Ag14InSn in P4/mmm, tetragonal, neutral oxygen at an interstitial site, 32-atom cell | PBEsol | density of states within about 0.4 eV of the Fermi level 0.268 states/eV per atom
SrLaVO4 in Cmcm, orthorhombic | HSE06 | net magnetic moment 0.29 μB per atom
In2AlSb3(010) slab in Cm, monoclinic, 5.8 Å film | r²SCAN | calculated band gap 0.00 eV
Y4ScSb5, thin film exposing the (100) face, about 14 Å thick ({310} on the underlying cubic axes), with Lu for the outermost Y | PBEsol | mean distance to the nearest neighbour 2.944 Å | height between the outermost atoms 13.79 Å | distance from a replaced site to the nearest atom of the rest of the film 2.862 Å
Ta3WMo8 in P1, triclinic, neutral molybdenum-site vacancy (site 7 of 8), 24-atom cell | PBEsol | density of states within about 0.4 eV of the Fermi level 0.665 states/eV per atom
Sn2Ge5 in Cm, monoclinic, phosphorus substituting for germanium (site 3 of 10), 1 in 30 | r²SCAN (remark: doubtful) | substitution energy 0.20 eV
YZnSbO(100) slab in P4/nmm, tetragonal, 4.0 Å film | BEEF-vdW | electron affinity 3.25 eV
Pd2InO4 in C2/c, monoclinic, gallium substituting for indium, 1 in 4 | r2SCAN+rVV10 | density of states within about 0.4 eV of the Fermi level 0.293 states/eV per atom
NbMoW4CN5 in Pm, monoclinic | PET-MAD-S 1.6 (machine-learned potential) | volume 10.3 Å³ per atom
SrPb4Se2S3 in Immm, orthorhombic | PBEsol | energy of mixing from SrPb4Se5 and SrPb4S5 in the Immm structure 15.72 meV/atom
Zr2BiAs in P6_3/mmc, hexagonal, magnesium substituting for bismuth, 1 in 8 | HISS | density of states within about 0.4 eV of the Fermi level 0.325 states/eV per atom
BaSrTi2O6 (BST 50/50) in R3m, rhombohedral | DD-r2SCANH | calculated band gap 4.36 eV [experimental value: Ba0.5Sr0.5TiO3 (alloy, Pm-3m): optical gap 3.05 eV (film, spin-coated at 5500 rpm on Si, annealed at 850 C, Tauc plot from reflectance)]
Zn3In2Se6 in P3m1, trigonal, neutral selenium-site vacancy (next to 4 Zn), 33-atom cell | r2SCAN+D3(BJ) | mean outward shift of the defect site's first shell of neighbours 0.752 Å | largest shift of a host atom 0.865 Å
V5Mo4Rh in P4/mmm, (101) surface, 5.9 Å film | HSE06 (remark: doubtful: it includes the strain energy of another functional's geometry) | surface energy 3.17 J/m²
Fe3Ge in Pm-3n, cubic, neutral iron-site vacancy, 32-atom cell | PBEsol | density of states within about 0.4 eV of the Fermi level 0.814 states/eV per atom | spin polarisation near the Fermi level -12.19 % | net spin moment of the cell 50.86 μB | largest spin moment on one atom 2.392 μB
NbWS2Se2 in Cm, neutral Cu interstitial, 24-atom cell | HISS | density of states within about 0.4 eV of the Fermi level 0.236 states/eV per atom
cubic zinc(II) sulfide, beryllium substituting for zinc, 1 in 16 | HSE06 (remark: doubtful: it includes the strain energy of another functional's geometry) | substitution energy -0.28 eV
ScNb2Rh9 in P4/mmm | LDA | density of states within about 0.4 eV of the Fermi level 0.783 states/eV per atom
Pd2AuTe6 in P-31m, trigonal, neutral tellurium-site vacancy, 27-atom cell | PBEsol | density of states within about 0.4 eV of the Fermi level 0.519 states/eV per atom
CoAg(11-20) slab in P3m1, trigonal, 5.4 Å film | HSE06 (remark: doubtful: it includes the strain energy of another functional's geometry) | surface energy 1.19 J/m²
ordered AlAs0.6Sb0.4(010) slab in Cm, monoclinic, 8.3 Å film | MS0 (remark: doubtful: it includes the strain energy of another functional's geometry) | surface energy 0.76 J/m²
CdHgSeTe in R3m, (11-20) surface, 4.5 Å film | PET-MAD-S 1.6 (machine-learned potential) | surface energy 0.20 J/m²
LiCl (lithium chloride) in P4_2/mnm, tetragonal, (110) facet, 11.6 Å film | PBEsol | calculated band gap 3.94 eV [experimental value: bulk LiCl (rock salt, Fm-3m): band gap 9.4 eV (mostly low-temperature values)]
YScIr in P31m, trigonal | vdW-DF-cx | density of states within about 0.4 eV of the Fermi level 1.021 states/eV per atom
NbSe2Cl2 in P-1, triclinic, freestanding sheet, 1 layer | HSE06+D3 | mean distance to the nearest neighbour 2.457 Å | height between the outermost atoms 4.336 Å | lattice constant a 6.323 Å | lattice constant b 11.36 Å
LaNiO6At in P312, trigonal, neutral astatine interstitial, 27-atom cell | HSE06 (remark: doubtful: a hybrid seldom loses a moment, so this one has probably kept a false state from its start) | calculated widest gap near the Fermi level 0.918 eV | calculated gap between filled and empty levels 0.000 eV | net spin moment of the cell 0.000 μB | largest spin moment on one atom 0.000 μB
Ti5Ru3, thin film exposing the (110) face, about 9 Å thick, with Mn for the outermost Ru | r²SCAN | density of states within about 0.2 eV of the Fermi level 0.865 states/eV per atom
SrB6 (strontium boride) in Pm-3m, cubic, (110) facet, 8.9 Å film | TPSS | work function 4.78 eV [experimental value: SrB6 (Pm-3m): work function 2.67 eV (thermionic emission)]
Mg2Ir3Zn6, (100) film, about 9 Å thick (on the ordered crystal's own axes), with Ca for the outermost Mg | LDA | density of states within about 0.2 eV of the Fermi level 0.503 states/eV per atom
MgV2O6 (magnesium metavanadate) in C2/m, monoclinic, phosphorus substituting for oxygen (5-fold site), 1 in 36 | PBEsol | substitution energy 5.28 eV
LaCoAl6 in P4/mmm, tetragonal, gallium substituting for aluminum (5-fold site), 1 in 24 | PBEsol | density of states within about 0.4 eV of the Fermi level 0.389 states/eV per atom
CaNiSi2 in C2/c, monoclinic | r²SCAN | density of states within about 0.4 eV of the Fermi level 0.388 states/eV per atom